Calculations on Hf₄C₂O (space group C2/m, #12) with r2SCAN meta-GGA yield an elongation of the equilibrium morphology of 1.04, a flatness of the equilibrium crystal habit of 1.15, a Wulff area ratio A_{hkl}/A_total for the dominant form of 46 %, a surface energy weighted by Wulff facet area fractions of 1.92 J/m2, a formation energy of a 5-nanometer particle of -1.177 eV/atom and an equilibrium morphology sphericity of 0.87.
Calculations on WC-type ZrSe (space group P-6m2) with r2SCAN meta-GGA yield an elongation of the equilibrium morphology of 1, a flatness of the equilibrium crystal habit of 1, a Wulff area ratio A_{hkl}/A_total for the dominant form of 49 %, a surface energy weighted by Wulff facet area fractions of 1.46 J/m2, a formation energy of a 5-nanometer particle of -1.324 eV/atom and an equilibrium morphology sphericity of 0.96.
With r2SCAN meta-GGA, we obtain for KSc₁₇Se₂₅ (space group P1, #1) an elongation of the equilibrium morphology of 1.08, a flatness of the equilibrium crystal habit of 1.05, a Wulff area ratio A_{hkl}/A_total for the dominant form of 21 %, a surface energy weighted by Wulff facet area fractions of 0.48 J/m2, a formation energy of a 5-nanometer particle of -1.810 eV/atom and an equilibrium morphology sphericity of 0.88.
Calculations on CsGdF4 (space group Pmma) with r2SCAN meta-GGA yield an elongation of the equilibrium morphology of 1.36, a flatness of the equilibrium crystal habit of 1.38, a Wulff area ratio A_{hkl}/A_total for the dominant form of 35 %, a surface energy weighted by Wulff facet area fractions of 0.32 J/m2, a formation energy of a 5-nanometer particle of -3.849 eV/atom and an equilibrium morphology sphericity of 0.86.
Calculations on CsHf4O7N (space group P42/m) with r2SCAN meta-GGA yield an elongation of the equilibrium morphology of 1.65, a flatness of the equilibrium crystal habit of 1, a Wulff area ratio A_{hkl}/A_total for the dominant form of 46 %, a surface energy weighted by Wulff facet area fractions of 0.93 J/m2, a formation energy of a 5-nanometer particle of -3.169 eV/atom and an equilibrium morphology sphericity of 0.89.
With r2SCAN+rVV10, we obtain for Pd₃Te₂ (space group Cmcm, #63) an elongation of the equilibrium morphology of 1.09, a flatness of the equilibrium crystal habit of 1.19, a Wulff area ratio A_{hkl}/A_total for the dominant form of 19 %, a surface energy weighted by Wulff facet area fractions of 0.85 J/m2, a formation energy of a 5-nanometer particle of -0.215 eV/atom and an equilibrium morphology sphericity of 0.96.
With r2SCAN+rVV10, we obtain for In₂BiSb (space group I4̄2d, #122) an elongation of the equilibrium morphology of 1.01, a flatness of the equilibrium crystal habit of 1, a surface energy weighted by Wulff facet area fractions of 0.50 J/m2, a formation energy of a 5-nanometer particle of 0.026 eV/atom and an equilibrium morphology sphericity of 0.94.
Calculations on Ca3TeO6 (space group P21/c) with r2SCAN meta-GGA yield an elongation of the equilibrium morphology of 1.05, a flatness of the equilibrium crystal habit of 1.03, a Wulff area ratio A_{hkl}/A_total for the dominant form of 23 %, a surface energy weighted by Wulff facet area fractions of 1.31 J/m2, a formation energy of a 5-nanometer particle of -2.484 eV/atom and an equilibrium morphology sphericity of 0.95.
Calculations on La₄Ni₃Ir (space group P3̄m1, #164) with r2SCAN meta-GGA yield an elongation of the equilibrium morphology of 1, a flatness of the equilibrium crystal habit of 2.98, a Wulff area ratio A_{hkl}/A_total for the dominant form of 60 %, a surface energy weighted by Wulff facet area fractions of 0.60 J/m2, a formation energy of a 5-nanometer particle of -0.245 eV/atom and an equilibrium morphology sphericity of 0.75.
Calculations on CsLiB₂C₁₄ (space group P2/m, #10) with r2SCAN meta-GGA yield an elongation of the equilibrium morphology of 1.04, a flatness of the equilibrium crystal habit of 8.6, a Wulff area ratio A_{hkl}/A_total for the dominant form of 81 %, a surface energy weighted by Wulff facet area fractions of 0.73 J/m2 and an equilibrium morphology sphericity of 0.47.
Calculations on Hf₁₀Ge₄Si₈SbTe (space group Pmmn, #59) with r2SCAN meta-GGA yield an elongation of the equilibrium morphology of 1, a flatness of the equilibrium crystal habit of 23.88, a Wulff area ratio A_{hkl}/A_total for the dominant form of 92 % and an equilibrium morphology sphericity of 0.27.
Calculations on Hf5BN3 (space group Cm) with r2SCAN meta-GGA yield an elongation of the equilibrium morphology of 1.06, a flatness of the equilibrium crystal habit of 1.03, a surface energy weighted by Wulff facet area fractions of 1.85 J/m2, a formation energy of a 5-nanometer particle of -1.255 eV/atom and an equilibrium morphology sphericity of 0.84.
With r2SCAN+rVV10, we obtain for Li₄Sn (space group P2₁3, #198) an elongation of the equilibrium morphology of 1, a flatness of the equilibrium crystal habit of 1, a Wulff area ratio A_{hkl}/A_total for the dominant form of 38 %, a surface energy weighted by Wulff facet area fractions of 0.65 J/m2, a formation energy of a 5-nanometer particle of -0.280 eV/atom and an equilibrium morphology sphericity of 0.95.
With r2SCAN+rVV10, we obtain for Cs₂Ba₂₅Ti₂O₂₈ (space group P4mm, #99) an elongation of the equilibrium morphology of 1, a Wulff area ratio A_{hkl}/A_total for the dominant form of 75 % and a surface energy weighted by Wulff facet area fractions of 0.24 J/m2.
With r2SCAN+rVV10, we obtain for RbScI₃ (space group P6₃/mmc, #194) an elongation of the equilibrium morphology of 2.52, a flatness of the equilibrium crystal habit of 1, a surface energy weighted by Wulff facet area fractions of 0.18 J/m2, a formation energy of a 5-nanometer particle of -1.406 eV/atom and an equilibrium morphology sphericity of 0.84.
Calculations on La₅AsSe₄ (space group I4/mmm, #139) with r2SCAN+rVV10 yield an elongation of the equilibrium morphology of 1, a flatness of the equilibrium crystal habit of 1.11, a Wulff area ratio A_{hkl}/A_total for the dominant form of 64 %, a surface energy weighted by Wulff facet area fractions of 0.72 J/m2, a formation energy of a 5-nanometer particle of -2.016 eV/atom and an area fraction of {001} facets in the Wulff shape of 36 %.
With r2SCAN meta-GGA, we obtain for Sc₅As₄Se (space group Immm, #71) an elongation of the equilibrium morphology of 1, a flatness of the equilibrium crystal habit of 1.01, a surface energy weighted by Wulff facet area fractions of 0.70 J/m2, a formation energy of a 5-nanometer particle of -1.549 eV/atom and an equilibrium morphology sphericity of 0.81.
Calculations on CsY₃Zr₅N₉ (space group P6₃mc, #186) with r2SCAN+rVV10 yield an elongation of the equilibrium morphology of 1, a Wulff area ratio A_{hkl}/A_total for the dominant form of 79 % and a surface energy weighted by Wulff facet area fractions of 0.78 J/m2.
With r2SCAN+rVV10, we obtain for KLaCo₃Ge₃ (space group P4/nmm, #129) an elongation of the equilibrium morphology of 1, a flatness of the equilibrium crystal habit of 7.86, a Wulff area ratio A_{hkl}/A_total for the dominant form of 81 %, a surface energy weighted by Wulff facet area fractions of 0.34 J/m2 and a formation energy of a 5-nanometer particle of -0.215 eV/atom.
With r2SCAN meta-GGA, we obtain for TbCu2In (space group Fm-3m) an elongation of the equilibrium morphology of 1, a flatness of the equilibrium crystal habit of 1, a surface energy weighted by Wulff facet area fractions of 1.37 J/m2, a formation energy of a 5-nanometer particle of -0.197 eV/atom, an equilibrium morphology sphericity of 0.98 and an area fraction of {100} facets in the Wulff shape of 18 %.
With r2SCAN meta-GGA, we obtain for LiMgHf₂B₅ (space group R3m, #160) an elongation of the equilibrium morphology of 1, a flatness of the equilibrium crystal habit of 6.54, a Wulff area ratio A_{hkl}/A_total for the dominant form of 75 %, a surface energy weighted by Wulff facet area fractions of 0.89 J/m2, a formation energy of a 5-nanometer particle of -0.605 eV/atom and an equilibrium morphology sphericity of 0.55.
Calculations on Ta₁₃W₆Pb (space group Cmcm, #63) with r2SCAN+rVV10 yield an elongation of the equilibrium morphology of 1.1, a flatness of the equilibrium crystal habit of 6.74, a Wulff area ratio A_{hkl}/A_total for the dominant form of 79 %, a surface energy weighted by Wulff facet area fractions of 0.95 J/m2, a formation energy of a 5-nanometer particle of 0.211 eV/atom and an equilibrium morphology sphericity of 0.52.
With r2SCAN meta-GGA, we obtain for Sr₃Ga₂O₆ (space group I4/mmm, #139) an elongation of the equilibrium morphology of 1, a flatness of the equilibrium crystal habit of 1.16, a Wulff area ratio A_{hkl}/A_total for the dominant form of 36 %, a surface energy weighted by Wulff facet area fractions of 0.91 J/m2, a formation energy of a 5-nanometer particle of -2.548 eV/atom and an equilibrium morphology sphericity of 0.91.
Calculations on Hf₃ZrC₃N (space group R3m, #160) with r2SCAN meta-GGA yield an elongation of the equilibrium morphology of 1, a flatness of the equilibrium crystal habit of 1, a Wulff area ratio A_{hkl}/A_total for the dominant form of 99 %, a surface energy weighted by Wulff facet area fractions of 1.77 J/m2, a formation energy of a 5-nanometer particle of -1.124 eV/atom and an equilibrium morphology sphericity of 0.81.